harmonic transition-state theory on rev-vdW-DF2 predicts that the reaction Ta(N(CH3)2)4N* → Ta(N(CH3)2)4* + N* on N-terminated ε-TaN(10-11) (remark: this method missed its lab check on barriers; the saddle has no imaginary mode on a rigid slab; the barrier may be too low, as DFT didn't follow the whole path) has a log10(k1/s⁻¹), forward step, T = 200 °C of -2.0, a log10(k1/s⁻¹), forward step, T = 300 °C of 0.6, a log10(k1/s⁻¹), forward step, T = 400 °C of 2.5 and a log10 of the site-normalized backward rate constant in s⁻¹ at unit coverages, 300 °C of 6.1.
ωB97M-V/SMD//B3LYP-D4 with 12 explicit outer waters and a learned potential's vibrations gives the aqueous conversion of [Ru(C6H12NO4)(H2O)2]²⁺ (octahedral, doublet, ligand bound by 2 alcohol OH, 1 amine N and 1 carboxyl O, protonated at coordinated alcohol O ×2) to [Ru(C6H12NO4)(H2O)3]²⁺ (octahedral, doublet, ligand bound by 1 alcohol OH, 1 amine N and 1 carboxyl O, protonated at alcohol O and coordinated alcohol O) (balanced by liquid water; ligand, in any protonation state: bicinate) (remark: not checked against measurements; unsure by about 10 kJ/mol) a standard Gibbs energy difference (products − reactants) at 25 °C of 11.0 kJ mol⁻¹.
r²SCAN (VASP) predicts that Se substituting for Si at the (111) coherent twin boundary in Si (Fd3̄m) (net charge 0 e) has a relaxation volume Ω_rel in the bulk-like region distant from the fault of 4.3 Å³.
LC-ωPBE-D3(BJ)/SMD//B3LYP-D4 with no outer waters predicts that the aqueous-phase ligand exchange [Ga(HO₂)(H₂O)₅]²⁺ + HO₂⁻ → [Ga(HO₂)₂(H₂O)₄]⁺ + H₂O (ligand, in any protonation state: peroxide) (remark: the same calculation in ωB97M-V/SMD missed its lab check; the method's mean absolute error on like measurements is 8.8 log units) has a log K for binding at 25 °C of 16.7.
ωB97M-V//r²SCAN+rVV10 gives the reaction [C2H3O2]* + Zr(NMe2)4 → NMe2* + [C2H3O2]Zr(NMe2)3 (Zr(NMe2)4 = tetrakis(dimethylamido)zirconium) at a full inhibitor layer of acetic acid (bound by AcOH + OH* → C2H3O2* + H2O; 3.4 per nm²), less one molecule per cell, on amorphous SiO₂ with 4.1 OH/nm² (surface cell area 1.45 nm²) (remark: not checked against measurements; one patch of a glass that a learned potential made; the slab has a lower form) a ΔE_rxn (separated reactants → adsorbed products) of -1.27 eV and a ΔE_rxn (separated reactants → separated products) of -0.74 eV.
DFT-HSE06 gives the (Hᵢ + Hᵢ) complex in m-HfO₂ (charge -1, spin 1/2, about Ci symmetry, nucleus: O with 4 Hf at 2.13 to 2.24 Å, 4.08 Å from the atom with the most spin, mean of 2 alike) (remark: this charge is never the stable one) a Fermi contact hyperfine coupling a_iso of ¹⁷O of -3.19 MHz, an anisotropic part b of the ¹⁷O hyperfine interaction (A∥ = a_iso + 2b) of -0.74 MHz, an oxygen-17 quadrupole coupling constant (QCC) of -0.60 MHz, an electric field gradient asymmetry parameter of 0.50, a net spin within the atom's Voronoi cell of 0.007 electrons and a site-projected net spin of p character (PAW sphere) of 0.002 electrons.
rev-vdW-DF2 predicts that adsorbed IrF₆ on the Si-terminated (011) facet of IrSi (axes chosen so that b < a < c) (remark: this method missed its lab check on binding energies) has a G_ads (harmonic), 10 Pa, 200 °C of -3.15 eV, a G_ads (harmonic), 10 Pa, 300 °C of -2.91 eV and a G_ads (harmonic), 10 Pa, 400 °C of -2.67 eV.
CCSD(T)//ωB97X-D3(BJ) predicts that the gas-phase dissociative ionization e⁻ + BMe2Cl → BMe2⁺ + Cl + 2 e⁻ (remark: not checked against measurements) has a 0 K thermochemical limit for the reaction of 11.40 eV.